Simulation summary

C3H9BF3P (space group P2_1/m, no. 11) by r2SCAN+rVV10 => avg. Bader charge (C) -0.73 e, avg. Bader charge (H) 0.08 e, avg. Bader charge (B) 2.23 e, avg. Bader charge (P) 1.82 e, avg. Bader charge (F) -0.87 e
MnAgAuAl (space group F-43m) by r2SCAN => L* value 71, CIELAB a* 20, CIELAB b* -2, CIELAB chroma C* 20
VCoNi14 (space group Amm2, no. 38) by r2SCAN => heat of formation -0.01 eV per atom
Hf4NbRh3 (space group Pmmm) by r2SCAN => 5d orbital population per Hf atom (occupied states) 2.9, hafnium 5d band centre (filled states only, Fermi level at zero) -2.65 eV, 4d orbital population per Nb atom (occupied states) 4.6, niobium 4d band centre (filled states only, Fermi level at zero) -1.45 eV, 4d orbital population per Rh atom (occupied states) 8.3, rhodium 4d band centre (filled states only, Fermi level at zero) -3.32 eV
CHO (space group P-1) by r2SCAN+rVV10 => hole effective mass mh* at 2° from [001] 2.1 m₀
HfZrPd4Al2 (space group P-6m2, no. 187) by r2SCAN => zz component of the Hf electric-field-gradient tensor in its principal axis system -18.6 ×10²¹ V/m², Hf quadrupolar asymmetry parameter ηQ 0.00, abs(CQ) for Hf 1512 MHz, highest zero-field quadrupole resonance frequency of the Hf nuclei 324 MHz, zz component of the Zr electric-field-gradient tensor in its principal axis system -7.58 ×10²¹ V/m², Zr quadrupolar asymmetry parameter ηQ 0.00
ScAgAu2 (space group Pmmn, no. 59) by r2SCAN => bulk elastic modulus 120 GPa
Cu2MgO4 (space group Imma, no. 74) by r2SCAN => ρλ product along the least favorable axis 133 ×10⁻¹⁶ Ω m²